Zn2In3 (P63/mmc) by DFT-PBEsol → near-Fermi-level density of states (DOS, window half-width ≈ 0.4 eV) 0.368 states/eV per atom
cubic Sr4TaTi3O12 (Im-3m, no. 229) by BLYP → near-Fermi-level density of states (DOS, window half-width ≈ 0.4 eV) 0.175 states/eV per atom
orthorhombic SrAg2Al5 (Immm, no. 71), neutral v_{Al} (2-fold site), calculated in a cell of 32 atoms by DFT-PBEsol → near-Fermi-level density of states (DOS, window half-width ≈ 0.4 eV) 0.308 states/eV per atom
Ca2Ir3PdGe4 (P-4m2) by BEEF-vdW → near-Fermi-level density of states (DOS, window half-width ≈ 0.4 eV) 0.533 states/eV per atom
monoclinic Zr3V2C5 (C2/m, no. 12), neutral Va_{Zr} (site 2 of 2), calculated in a cell of 30 atoms by DFT (r2SCAN) → near-Fermi-level density of states (DOS, window half-width ≈ 0.4 eV) 0.273 states/eV per atom
hexagonal ZrPtGe (P63mc, no. 186), Al_{Ge}, on 1 of 12 sublattice sites by hybrid DFT (HSE06) → near-Fermi-level density of states (DOS, window half-width ≈ 0.4 eV) 0.096 states/eV per atom
orthorhombic La4CoSb2 (Cmmm, no. 65) by DFT-PBEsol → near-Fermi-level density of states (DOS, window half-width ≈ 0.4 eV) 0.697 states/eV per atom, VRH shear modulus G 23.81 GPa, polycrystalline Young's modulus (Hill) 62.28 GPa, max. Γ phonon freq. (computed cell) 155.8 cm-1, ν (Hill average) 0.308, polycrystalline longitudinal sound velocity 3.456 km s⁻¹
hexagonal NbAuAl (P63/mmc, no. 194), neutral v_{Au}, calculated in a cell of 36 atoms by DFT (r2SCAN) → near-Fermi-level density of states (DOS, window half-width ≈ 0.4 eV) 0.673 states/eV per atom